DFT results

| compound | case | theory | remark | result |
|---|---|---|---|---|
| hydroxylated anatase TiO2(001) at a terminal OH coverage of 4.7 nm⁻² | surface Ti atom (bonded to 5 O, and to N of the adsorbate; 1.6 Å below the adsorbate-free surface's top heavy atom) beside intact adsorbed 1,2,4-triazole, surface coverage 0.78 nm⁻² | r²SCAN on r²SCAN+rVV10 geometries | the real surface's full reconstruction is left out | ground-state partial charge on Ti from Bader analysis 2.33 e; Ti Bader charge (core-hole state, incl. hole charge) 2.12 e |
| bare Si(100) slab with p(2×2) dimer buckling | Ti atom (bonded to 4 I, and to Si of the surface) of intact adsorbed TiI4, surface coverage 0.85 nm⁻² | r²SCAN on r²SCAN+rVV10 geometries | at best metastable, as a reacted form is lower | ground-state partial charge on Ti from Bader analysis 1.45 e; ground-state local spin moment of Ti -0.93 Bohr magnetons |